Computed values

Crystal	Space group	Case	Method	Remark	Workfunction [eV]	observed
Nb2WCN2	Amm2	(010) surface, 5.9 Å film	PBE	-	4.2	-
PdPb2	I4/mcm, no. 140	(101) facet, 8.9 Å thick film	LDA	-	4.1	-
PtNiSi2	Pmn2_1, no. 31	(100) facet, 8.8 Å thick film	WC	-	4.9	-
NbP	I4_1md, no. 109	(110) facet, 4.7 Å thick film	RPBE	-	4.3	-
TaNbN2	P-6m2, no. 187	(11-20) facet, 5.9 Å thick film	PBEsol	-	3.9	-
W2MoSi6	C222, no. 21	(001) facet, 6.6 Å thick film	vdW-DF-C09	-	4.3	-
C40 TaSi2	-	(0001) facet, 6.6 Å thick film	r2SCAN+SOC	-	4.2	TaSi2 (P6222): work function = 4.71 eV (298 K)
Ru2ZnSi	P4/mmm, no. 123	(110) facet, 8.2 Å thick film	PBEsol	-	4.8	-
Re2SiGe	P2_1, no. 4	(100) facet, 4.8 Å thick film	PBEsol	-	4.8	-
PtNiAl2	Pmn2_1, no. 31	(100) facet, 8.2 Å thick film	r²SCAN	-	4.8	-
Co	Fd-3m, no. 227	(001) facet, 4.3 Å thick film	PBE	-	4.3	Co (phase not stated): work function = 5 eV (clean surface in vacuum)
MnCo	P-6m2	(11-20) surface, 8.5 Å film	r²SCAN	doubtful	4.4	-
MnP-type PtSi	-	(100) facet, 14.0 Å thick film	PBE	-	5.0	PtSi (Pnma): work function = 5.4 eV (300 K)
Cu	-	(111)-oriented slab, ≈8 Å thick, Cu → Fe substitution at the outermost Cu sites	PBEsol	-	5.3	-
orthorhombic PdSi	-	(010) facet, 3.5 Å thick film	r²SCAN	-	4.7	-
Ti2GaSeS2	C2	(100) surface, 7.1 Å film	PBE	-	3.8	-
NbSeTe	P6_3mc, no. 186	2D sheet, 3L	PBE	doubtful	5.2	-
VMnP	P4/nmm, no. 129	(100) facet, 3.5 Å thick film	PBE	-	4.3	-
Al	-	(110)-oriented slab, approximately 10 Å thick	LDA	-	4.1	-
CuZnO2	P3m1, no. 156	(11-20) facet, 8.0 Å thick film	PBEsol	-	5.7	-
gamma TiAl	-	(110) facet, 6.0 Å thick film	LDA	-	4.2	-
CdSnSbBi	R3m, no. 160	(11-20) facet, 7.0 Å thick film	PBE+D3(BJ)	-	4.4	-
tetragonal rutile VO2	-	(001) facet, 7.0 Å thick film	revPBE	-	4.5	VO2 (P21/c): work function = 4.81 eV
WSiC2	P3m1, no. 156	(11-20) facet, 9.3 Å thick film	PBE	-	4.6	-